Computed values

We ran r2SCAN on Mg on In's site in ZnInGaO4 [R3m] (ordered model, charge +1) and found that its distance from Mg to O (the 2 nearest O) is 2.01 Å, its stretching force constant between Mg and O (the 2 nearest O) is 4.5 eV/Å², its distance from Mg to O (the 3rd to 4th nearest O) is 2.09 Å, its stretching force constant between Mg and O (the 3rd to 4th nearest O) is 3.0 eV/Å², its distance from Mg to O (the 5th nearest O) is 2.17 Å and its stretching force constant between Mg and O (the 5th nearest O) is 0.6 eV/Å².